We ran GW (G₀W₀@HSE06) on Mg3InAlS6 in R3m and found that its calculated min. direct gap is 2.039 eV.

When Ga4Al4P3As5 in Cm is calculated with DFT-PBEsol, the calculated min. direct gap is 1.455 eV.

When Y2AlInBr8 in P-1 (lattice parameters set to Y2AlInI8 values) is calculated with GW (G₀W₀@r²SCAN), the calculated min. direct gap is 4.270 eV.

We ran r²SCAN+D3(BJ) on F in R-3m (at 1 GPa) (remark: doubtful: two programs disagree under rVV10) and found that its calculated min. direct gap is 3.301 eV.

When AlTaO4 in F-43m is calculated with LC-ωPBE, the calculated min. direct gap is 11.81 eV.

When AlGaF6 in R-3 is calculated with DFT-PBEsol, the calculated min. direct gap is 6.148 eV.

We ran DFT (LDA) on NaIrTe2 in P6_3/mmc (biaxial ε∥ = -0.75%, (0001) plane) and found that its calculated min. direct gap is 0.609 eV.

When KAlO2 in Pna2_1 is calculated with DFT-HSE06, the calculated min. direct gap is 5.596 eV.